Formula & Case & Functional & Remark & Mean nearest-neighbor distance of Mg [Å] & Shortest nearest-neighbor distance of Mg [Å] & Longest nearest-neighbor distance of Mg [Å] & Displacement of Mg from the lattice site [Å] & Magnetic moment per dopant [μB] & Mean nearest-neighbor distance of the replaced atom in the undoped host [Å] \\
\hline
4H-SiC:Mg (P63mc, [Mg] = 1.3×10²¹ cm⁻³, 2.78% of Si sites) & periodic array of neutral dopants, site beside 4 C (quasi-cubic), at the undoped r2SCAN lattice, site symmetry 3m & DFT (r2SCAN) & not checked against measurements; another form is close in energy, and other methods may prefer it & 2.099 & 2.096 & 2.109 & 0.03 & 2 & 1.885 \\